Task: estimate the DD-RSH-CAM result for Rh on Sc's site in cubic Sc2O3 (Ia-3) (on the 8a site with 6 O neighbours at a mean 2.12 Å).
Answer: distance from the Rh atom to its nearest neighbour, O (charge -4) 2.04 Å and displacement of the Rh atom from the lattice site (charge -4) 1.22 Å